Computed values

* H2 La2 S1 Te1 (P-3m1, #164): r2SCAN shifted to the HSE06 gap theoretical offset of the absorption onset above the band gap 0.04 eV, direct optical absorption onset E_onset at 10 μm⁻¹ 3.31 eV, coefficient of direct absorption for 589 nm light 0.00 per μm, theoretical maximum power conversion efficiency of a 0.5 μm thick solar cell from direct absorption 11.0 %
* Bi1 In15 (P-6m2, #187): r2SCAN dNN(In–In) 3.33 angstrom, minimum In–Bi interatomic distance 3.35 angstrom
* K2 La1 Se4 Sm1 (P2/m, #10): HSE06 (remark: 4f levels left out) theoretical E_gap 2.79 eV
* Ca2Hf7O16 (R-3): r2SCAN principal component of the electric field gradient at the calcium site -0.97 ×10²¹ V/m², quadrupole asymmetry parameter for calcium 0.00, absolute value of the nuclear quadrupole coupling constant of calcium 0.952 MHz, maximum calcium nuclear quadrupole resonance (NQR) frequency 0.204 MHz
* Ti4MnN2 (Cmcm): r2SCAN C44 122 GPa, C55 144 GPa, C66 148 GPa
* Ca1 Cl1 H1 O1 (P3m1, #156): r2SCAN+rVV10 minimum O–H interatomic distance 0.97 angstrom, minimum Ca–O interatomic distance 2.32 angstrom, minimum H–Cl interatomic distance 2.71 angstrom
* Cu1 O6 Ru1 Sr2 (I4/m, #87): r2SCAN+U intraband plasma frequency 1.46 eV, root mean square (RMS) electron velocity on the Fermi surface 1.43 ×10⁵ m/s, product of resistivity and mean free path 35.9 ×10⁻¹⁶ Ω m², minimum plasma frequency 1.30 eV, ħω_p (max) 1.54 eV, electrical resistivity times electron mean free path (ρ·λ) for transport along the best axis 34.7 ×10⁻¹⁶ Ω m²
* Y7 Zn1 (P4/mmm, #123): r2SCAN E_form -0.06 eV/atom
* Mo13 Ta3 (Amm2, #38): r2SCAN imaginary part of the interband dielectric function at 0.5 eV 38, imaginary part of the interband dielectric function at 0.75 eV 25, imaginary part of the interband dielectric function at 1 eV 31, imaginary part of the interband dielectric function at 1.25 eV 37, imaginary part of the interband dielectric function at 1.5 eV 35, imaginary part of the interband dielectric function at 2 eV 27
* Ba1 Co4 P4 Sc1 (P4/mmm, #123): r2SCAN rigidity modulus 70.9 GPa, tensile modulus 175 GPa, Poisson coefficient 0.24, crystallographic density Dx 5.91 g/cm³, inverse volume compressibility 110 GPa, elastic anisotropy (universal index) 0.26
* Br2 F4 Tc1 Tl2 (C2/m, #12): r2SCAN+rVV10 shifted to the HSE06 gap long-wavelength refractive index 2.06, ion-clamped dielectric constant 4.24, real refractive index (589 nm) 2.15, long-wavelength birefringence 0.280, birefringence at 589 nm 0.352, Abbe number 15
* Mg1 Pd14 Rh1 (Amm2, #38): r2SCAN ρλ figure of merit along the worst transport axis 13.8 ×10⁻¹⁶ Ω m², transport spin polarization 25 %